Simulation summary

We ran r2SCAN+rVV10 on Li2HgSI2 [No. 36] and found that its electrons per atom (filled shells, Hg 5d) is 9.9, its band centre from the valence band top (filled shells, Hg 5d) is -5.93 eV, its electrons per atom (filled shells, S 3p) is 5.0, its electrons per atom (filled shells, I 5p) is 5.7 and its band centre from the valence band top (filled shells, I 5p) is -0.90 eV.
We ran r2SCAN on Y4Co [No. 43] and found that its electrons per atom (filled shells, Y 4d) is 2.0, its band centre from the Fermi level (filled shells, Y 4d) is -1.38 eV, its electrons per atom (filled shells, Co 3d) is 8.0 and its band centre from the Fermi level (filled shells, Co 3d) is -1.89 eV.
We ran r2SCAN on Zr2PdPtGa2 [No. 187] and found that its electrons per atom (filled shells, Ga 4s) is 1.2, its band centre from the Fermi level (filled shells, Ga 4s) is -7.01 eV, its electrons per atom (filled shells, Ga 4p) is 2.4 and its band centre from the Fermi level (filled shells, Ga 4p) is -3.04 eV.
When La3Ge2Si2 [No. 12] is calculated with r2SCAN, the electrons per atom (filled shells, La 5d) is 2.2, the band centre from the Fermi level (filled shells, La 5d) is -2.23 eV, the electrons per atom (filled shells, La 4f) is 0.2, the band centre from the Fermi level (filled shells, La 4f) is -1.48 eV, the electrons per atom (filled shells, Ge 4s) is 1.3 and the band centre from the Fermi level (filled shells, Ge 4s) is -8.28 eV.
When Y2In9Sn [No. 123] is calculated with r2SCAN, the electrons per atom (filled shells, Y 4d) is 2.3, the band centre from the Fermi level (filled shells, Y 4d) is -2.23 eV, the electrons per atom (filled shells, In 5s) is 1.2, the band centre from the Fermi level (filled shells, In 5s) is -5.14 eV, the electrons per atom (filled shells, In 5p) is 1.9 and the band centre from the Fermi level (filled shells, In 5p) is -3.33 eV.
When Cr6Rh5Ir [No. 71] is calculated with r2SCAN, the electrons per atom (filled shells, Cr 3d) is 4.9, the band centre from the Fermi level (filled shells, Cr 3d) is -1.98 eV, the electrons per atom (filled shells, Rh 4d) is 8.3, the band centre from the Fermi level (filled shells, Rh 4d) is -2.85 eV, the electrons per atom (filled shells, Ir 5d) is 8.0 and the band centre from the Fermi level (filled shells, Ir 5d) is -3.20 eV.
When Hf2InB2 [No. 65] is calculated with r2SCAN, the electrons per atom (filled shells, Hf 5d) is 3.0, the band centre from the Fermi level (filled shells, Hf 5d) is -3.04 eV, the electrons per atom (filled shells, In 5s) is 1.0, the band centre from the Fermi level (filled shells, In 5s) is -6.68 eV, the electrons per atom (filled shells, In 5p) is 2.2 and the band centre from the Fermi level (filled shells, In 5p) is -3.33 eV.
When Sc4InS2 [No. 63] is calculated with r2SCAN, the electrons per atom (filled shells, S 3p) is 4.7 and the band centre from the Fermi level (filled shells, S 3p) is -5.44 eV.
When Pd2RhTe4 [No. 12] is calculated with r2SCAN, the electrons per atom (filled shells, Pd 4d) is 9.2, the band centre from the Fermi level (filled shells, Pd 4d) is -3.45 eV, the electrons per atom (filled shells, Rh 4d) is 8.4, the band centre from the Fermi level (filled shells, Rh 4d) is -2.78 eV, the electrons per atom (filled shells, Te 5s) is 1.8 and the band centre from the Fermi level (filled shells, Te 5s) is -11.96 eV.
We ran r2SCAN on Na2GaRhO4 [P2/m] and found that its electrons per atom (filled shells, Ga 4s) is 0.6, its band centre from the valence band top (filled shells, Ga 4s) is -6.50 eV, its electrons per atom (filled shells, Ga 4p) is 0.7, its band centre from the valence band top (filled shells, Ga 4p) is -5.06 eV, its electrons per atom (filled shells, Rh 4d) is 7.4 and its band centre from the valence band top (filled shells, Rh 4d) is -2.17 eV.
When anatase-type ZrO2 [I41/amd] is calculated with r2SCAN, the electrons per atom (filled shells, Zr 4d) is 1.7, the band centre from the valence band top (filled shells, Zr 4d) is -2.68 eV, the electrons per atom (filled shells, O 2p) is 4.9 and the band centre from the valence band top (filled shells, O 2p) is -1.68 eV.
We ran r2SCAN+rVV10 on La6GeSi2Br3 [C2/m] and found that its electrons per atom (filled shells, Ge 4p) is 3.0, its band centre from the Fermi level (filled shells, Ge 4p) is -1.53 eV, its electrons per atom (filled shells, Si 3p) is 3.0, its band centre from the Fermi level (filled shells, Si 3p) is -1.53 eV, its electrons per atom (filled shells, Br 4p) is 5.2 and its band centre from the Fermi level (filled shells, Br 4p) is -6.14 eV.
We ran r2SCAN+U on SrCeTi2O6 [No. 121] and found that its electrons per atom (filled shells, O 2p) is 5.0 and its band centre from the Fermi level (filled shells, O 2p) is -5.64 eV.
When Pa2O2Cl5 [No. 65] is calculated with r2SCAN+rVV10, the electrons per atom (filled shells, Cl 3p) is 5.3 and the band centre from the valence band top (filled shells, Cl 3p) is -4.26 eV.
We ran r2SCAN+rVV10 on Ag2ZrTe3 [No. 11] and found that its electrons per atom (filled shells, Ag 4d) is 9.8, its band centre from the valence band top (filled shells, Ag 4d) is -4.99 eV, its electrons per atom (filled shells, Zr 4d) is 3.0, its band centre from the valence band top (filled shells, Zr 4d) is -2.81 eV, its electrons per atom (filled shells, Te 5s) is 1.8 and its band centre from the valence band top (filled shells, Te 5s) is -11.39 eV.
When PtAlSe4 [P2/m] is calculated with r2SCAN+rVV10, the electrons per atom (filled shells, Pt 5d) is 8.4, the band centre from the Fermi level (filled shells, Pt 5d) is -3.97 eV, the electrons per atom (filled shells, Al 3p) is 1.8, the electrons per atom (filled shells, Se 4p) is 4.3 and the band centre from the Fermi level (filled shells, Se 4p) is -3.03 eV.
When Li2Mg2US6 [No. 12] is calculated with r2SCAN, the electrons per atom (filled shells, U 6d) is 3.0, the electrons per atom (filled shells, U 5f) is 2.8, the band centre from the valence band top (filled shells, U 5f) is -1.23 eV, the electrons per atom (filled shells, S 3p) is 4.8 and the band centre from the valence band top (filled shells, S 3p) is -1.85 eV.
When VPd2Pt4 [C2/m] is calculated with r2SCAN, the electrons per atom (filled shells, V 3d) is 3.7, the band centre from the Fermi level (filled shells, V 3d) is -2.22 eV, the electrons per atom (filled shells, Pd 4d) is 9.2, the band centre from the Fermi level (filled shells, Pd 4d) is -3.24 eV, the electrons per atom (filled shells, Pt 5d) is 8.9 and the band centre from the Fermi level (filled shells, Pt 5d) is -3.47 eV.
We ran r2SCAN on La2Ga3 [No. 63] and found that its electrons per atom (filled shells, La 5d) is 2.0, its band centre from the Fermi level (filled shells, La 5d) is -1.49 eV, its electrons per atom (filled shells, La 4f) is 0.1, its band centre from the Fermi level (filled shells, La 4f) is -1.15 eV, its electrons per atom (filled shells, Ga 4s) is 1.0 and its band centre from the Fermi level (filled shells, Ga 4s) is -6.26 eV.
We ran r2SCAN on Ti4V2C3S3 [No. 15] and found that its electrons per atom (filled shells, Ti 3d) is 2.9, its band centre from the Fermi level (filled shells, Ti 3d) is -3.39 eV, its electrons per atom (filled shells, V 3d) is 3.8, its band centre from the Fermi level (filled shells, V 3d) is -2.90 eV, its electrons per atom (filled shells, C 2p) is 3.4 and its band centre from the Fermi level (filled shells, C 2p) is -4.01 eV.
We ran r2SCAN on Y2ZnAl [No. 225] and found that its electrons per atom (filled shells, Y 4d) is 2.3, its band centre from the Fermi level (filled shells, Y 4d) is -1.81 eV, its electrons per atom (filled shells, Zn 3d) is 9.9, its band centre from the Fermi level (filled shells, Zn 3d) is -7.23 eV, its electrons per atom (filled shells, Al 3p) is 2.6 and its band centre from the Fermi level (filled shells, Al 3p) is -1.76 eV.
When KPuSnCl6 [No. 102] is calculated with r2SCAN+U, the electrons per atom (filled shells, K 3p) is 6.0, the band centre from the valence band top (filled shells, K 3p) is -12.50 eV, the electrons per atom (filled shells, Pu 6d) is 1.7, the electrons per atom (filled shells, Pu 5f) is 5.2, the band centre from the valence band top (filled shells, Pu 5f) is -0.59 eV and the electrons per atom (filled shells, Sn 5s) is 1.9.
When cubic Laves phase ZrIr2 is calculated with r2SCAN, the electrons per atom (filled shells, Zr 4d) is 3.0, the band centre from the Fermi level (filled shells, Zr 4d) is -2.93 eV, the electrons per atom (filled shells, Ir 5d) is 7.9 and the band centre from the Fermi level (filled shells, Ir 5d) is -3.66 eV.
When antiperovskite Ni3CdN is calculated with r2SCAN, the electrons per atom (filled shells, Ni 3d) is 8.8, the band centre from the Fermi level (filled shells, Ni 3d) is -1.78 eV, the electrons per atom (filled shells, Cd 4d) is 10, the band centre from the Fermi level (filled shells, Cd 4d) is -9.24 eV, the electrons per atom (filled shells, N 2p) is 4.4 and the band centre from the Fermi level (filled shells, N 2p) is -6.42 eV.
We ran r2SCAN+rVV10 on Y3SbS [No. 62] and found that its electrons per atom (filled shells, S 3p) is 4.5 and its band centre from the Fermi level (filled shells, S 3p) is -5.31 eV.
We ran r2SCAN+rVV10 on BiPoI [No. 156] and found that its electrons per atom (filled shells, Bi 6s) is 2.0, its band centre from the valence band top (filled shells, Bi 6s) is -10.56 eV, its electrons per atom (filled shells, Bi 6p) is 2.6, its electrons per atom (filled shells, Po 6p) is 4.1, its band centre from the valence band top (filled shells, Po 6p) is -2.02 eV and its electrons per atom (filled shells, I 5p) is 5.3.
We ran r2SCAN on Ni2PtCu2Zn2 [C2/m] and found that its electrons per atom (filled shells, Ni 3d) is 9.0, its band centre from the Fermi level (filled shells, Ni 3d) is -1.53 eV, its electrons per atom (filled shells, Pt 5d) is 9.2, its band centre from the Fermi level (filled shells, Pt 5d) is -3.73 eV, its electrons per atom (filled shells, Cu 3d) is 9.8 and its band centre from the Fermi level (filled shells, Cu 3d) is -3.15 eV.
We ran r2SCAN+rVV10 on C9H20N4 [Cmc21] and found that its electrons per atom (filled shells, C 2p) is 3.0, its band centre from the valence band top (filled shells, C 2p) is -4.68 eV, its electrons per atom (filled shells, H 1s) is 0.6, its band centre from the valence band top (filled shells, H 1s) is -5.01 eV, its electrons per atom (filled shells, N 2p) is 3.4 and its band centre from the valence band top (filled shells, N 2p) is -4.59 eV.
We ran r2SCAN+rVV10 on CH4N8O4 [No. 7] and found that its electrons per atom (filled shells, N 2p) is 3.0 and its band centre from the valence band top (filled shells, N 2p) is -5.27 eV.
We ran r2SCAN on BaPd2Si [No. 194] and found that its electrons per atom (filled shells, Ba 5p) is 6.0, its band centre from the Fermi level (filled shells, Ba 5p) is -13.89 eV, its electrons per atom (filled shells, Pd 4d) is 9.4, its band centre from the Fermi level (filled shells, Pd 4d) is -3.35 eV, its electrons per atom (filled shells, Si 3p) is 3.1 and its band centre from the Fermi level (filled shells, Si 3p) is -3.10 eV.
When CsAc(SO4)2 [P21/m] is calculated with r2SCAN, the electrons per atom (filled shells, S 3p) is 1.2, the band centre from the valence band top (filled shells, S 3p) is -5.91 eV, the electrons per atom (filled shells, O 2p) is 4.8 and the band centre from the valence band top (filled shells, O 2p) is -2.56 eV.
When CsUI6 [No. 148] is calculated with r2SCAN+U, the electrons per atom (filled shells, Cs 5p) is 6.0, the band centre from the valence band top (filled shells, Cs 5p) is -7.57 eV, the electrons per atom (filled shells, U 6d) is 2.7, the electrons per atom (filled shells, U 5f) is 2.8, the band centre from the valence band top (filled shells, U 5f) is -0.91 eV and the electrons per atom (filled shells, I 5p) is 5.2.